Simulation summary

Compound & Space group & Case & Method & Remark & Calculated smallest direct gap [eV] & observed \\
\hline
fluorite-type SrF$_{2}$ & - & +1.5% shear deformation between [001] and [110] & HSE06 & - & 9.093 & - \\
LaTaO$_{4}$ & I4$_{1}$/amd, tetragonal & keeping the LaVO$_{4}$ lattice & DD-RSH-CAM & - & 8.149 & - \\
MgCN$_{2}$ & R$\bar{3}$m, rhombohedral & pressure: 12 GPa & PBEsol & - & 4.665 & - \\
InGa$_{3}$SbAs$_{3}$ & Amm2, orthorhombic & - & TPSSh & - & 0.513 & - \\
IrAsTe & Pmn21 & -2% biaxial strain in the (100) plane & optB86b-vdW & doubtful: the gap is so narrow that the bands may be crossed or inverted & 1.273 & - \\
In$_{6}$AsP$_{3}$Sb$_{2}$ & P1, triclinic & - & HSE12s & - & 0.515 & - \\
monoclinic MgGaScSe₂Te₂ & C2, #5 & - & HSE06 & - & 2.002 & - \\
ordered In$_{0.5}$Ga$_{0.5}$Sb & Cm, monoclinic & - & r²SCAN+D4 & doubtful: the gap is so narrow that the bands may be crossed or inverted & 0.084 & In0.5Ga0.5Sb (alloy, F-43m): band gap 0.34 eV \\
LiInSe2 & R-3m & - & CAM-B3LYP & - & 4.528 & LiInSe2 (Pna21): band gap 2.85 eV \\
NaAlAsH & P6$_{3}$mc, hexagonal & uniaxially strained by +1% along [11$\bar{2}$0] & MS-B86bl & - & 2.775 & - \\
Mg$_{2}$Ga$_{2}$Se$_{5}$ & P$\bar{3}$m1, trigonal & keeping the Mg$_{2}$Al$_{2}$Se$_{5}$ lattice & HSE06+D3(BJ) & - & 1.490 & - \\
B$_{2}$AsSb & P$\bar{4}$m2, tetragonal & +1.5% shear deformation between [100] and [001] & evGW0@PBEsol & - & 1.398 & - \\
LuFCl$_{2}$ & C2/c, monoclinic & pressure: 4 GPa & HSE06 & - & 6.421 & - \\
AgBSe$_{2}$ & Cc, monoclinic & pressure: 4 GPa & LDA & - & 1.228 & - \\
ScSbO$_{4}$ & Cmmm, orthorhombic & under biaxial strain of -3% in the (010) plane & HSE06 & - & 4.073 & - \\
TlTaF$_{6}$ & R$\bar{3}$m, rhombohedral & - & HSE06 & - & 6.326 & - \\